Computed values

Formula & Space group & System & Functional & Remark & Principal ¹¹B hyperfine value (smallest in size) [MHz] & Principal ¹¹B hyperfine value (middle in size) [MHz] & Principal ¹¹B hyperfine value (largest in size) [MHz] & Core-polarization part of the isotropic ¹¹B hyperfine coupling [MHz] \\
\hline
h-boron nitride & No. 194 & oxygen on the nitrogen site neighboring aluminum on the boron site (O_N–Al_B), at the measured lattice, charge 0, spin 1/2, about Cs symmetry, nucleus: B with 3 N at 1.47 to 1.51 Å, with the most spin & HSE06 & in a test radical the isotropic part was over 25% off the all-electron value & 6.75 & 7.05 & 60.1 & -21.0 \\